DFT results

r²SCAN gives Tl₂KCsCl₈ in No. 82 a r²SCAN bandgap excluding SOC of 2.88 eV.

r²SCAN gives C₇H₆ClN₃ in No. 14 a r²SCAN bandgap excluding SOC of 3.10 eV.

r²SCAN gives C₈H₄F₆N₄Zn in No. 172 a r²SCAN bandgap excluding SOC of 4.81 eV.

r²SCAN gives zinc-blende MgSe a r²SCAN bandgap excluding SOC of 3.38 eV. In experiments on it, the band gap is 4.05 eV (zinc blende, 300 K).

r²SCAN gives In₂Ca₂S₅ in No. 164 a r²SCAN bandgap excluding SOC of 1.14 eV.

r²SCAN gives huntite-type YGa₃B₄O₁₂ a r²SCAN bandgap excluding SOC of 5.55 eV.

r²SCAN predicts that AgCaF₅ in No. 2 has a r²SCAN bandgap excluding SOC of 1.45 eV.

r²SCAN gives PaCuSrS₄ in No. 11 a r²SCAN bandgap excluding SOC of 0.73 eV.

r²SCAN gives AcCs₃Sb₂O₆ in No. 164 a r²SCAN bandgap excluding SOC of 3.36 eV.

r²SCAN predicts that Tl₂Mg(SO₄)₂·6H₂O in No. 14 has a r²SCAN bandgap excluding SOC of 5.17 eV.

r²SCAN gives InS in Pnnm a r²SCAN bandgap excluding SOC of 1.79 eV. In experiments on it, the band gap is 1.9 eV (orthorhombic).

r²SCAN predicts that SrCdIn2Cl6 in P4mm has a r²SCAN bandgap excluding SOC of 3.59 eV.

r²SCAN gives ZrCuRbSe₂S in No. 63 a r²SCAN bandgap excluding SOC of 0.63 eV.

r²SCAN gives C₆H₁₄N₈O₁₀S in No. 15 a r²SCAN bandgap excluding SOC of 3.42 eV.

r²SCAN predicts that Zn₃Fr₂F₈ in No. 12 has a r²SCAN bandgap excluding SOC of 4.57 eV.

r²SCAN gives ZnK₂Cl₂F₂ in No. 139 a r²SCAN bandgap excluding SOC of 4.96 eV.

r²SCAN predicts that BaLi₂Cs₂Br₆ in No. 12 has a r²SCAN bandgap excluding SOC of 4.94 eV.

r²SCAN predicts that C₉H₁₁Cl₃N₆Pt in No. 11 has a r²SCAN bandgap excluding SOC of 2.70 eV.

r²SCAN predicts that NaSbP2S6 in P21/c has a r²SCAN bandgap excluding SOC of 2.32 eV.

r²SCAN gives Sr₄SbBr₅ in No. 71 a r²SCAN bandgap excluding SOC of 1.73 eV.

r²SCAN predicts that Tl₂SbBr₅ in No. 5 has a r²SCAN bandgap excluding SOC of 1.61 eV.

r²SCAN predicts that C₁₄H₁₂O₈S in No. 2 has a r²SCAN bandgap excluding SOC of 3.51 eV.

r²SCAN predicts that PdFr₂Se₂ in No. 71 has a r²SCAN bandgap excluding SOC of 1.01 eV.

r²SCAN gives In(OH)3 in R-3 a r²SCAN bandgap excluding SOC of 3.57 eV. In experiments on In(OH)3 (Im-3), the band gap is 5.15 eV.

r²SCAN predicts that BOF in No. 8 has a r²SCAN bandgap excluding SOC of 7.91 eV.

r²SCAN gives K2BaZn2O4 in C2/m a r²SCAN bandgap excluding SOC of 2.34 eV.

r²SCAN gives AgLiCs₂Se₂ in No. 72 a r²SCAN bandgap excluding SOC of 2.10 eV.

r²SCAN gives PtSr₂O₃ in No. 71 a r²SCAN bandgap excluding SOC of 0.72 eV.

r²SCAN gives BaZr(PO4)2 in P-3m1 a r²SCAN bandgap excluding SOC of 4.55 eV.

r²SCAN gives C22H28N2O4 in P-1 a r²SCAN bandgap excluding SOC of 2.72 eV.

r²SCAN gives BiTa₃P₆O₂₄ in No. 146 a r²SCAN bandgap excluding SOC of 3.63 eV.

r²SCAN predicts that SbPS in P1 has a r²SCAN bandgap excluding SOC of 1.19 eV.